{"compound": "gas-phase reaction Hf(NH2)2(NMe2)2 → Hf(NH2)(NMe2)2 + NH2", "method": "a collision-limit estimate on PBE0-D3(BJ)", "remark": "not checked against measurements", "log10 of an upper bound on the high-pressure rate constant in s⁻¹ at 200 °C": -28.8, "log10 of an upper bound on the high-pressure rate constant in s⁻¹ at 300 °C": -20.7, "log10 of an upper bound on the high-pressure rate constant in s⁻¹ at 400 °C": -15.0}